Computed values

crystal; space group; case; functional; remark; relaxation energy (charge 0, from the geometry of charge -1) [eV]; relaxation energy (charge -1, from the geometry of charge 0) [eV]
monoclinic HfO2; P21/c; Hf vacancy, net spin moment: 0 μB for charge 0, 1 μB for charge -1; DD-r²SCAN; "a lower electronic state was found; such values missed their lab check"; 2.53; 4.17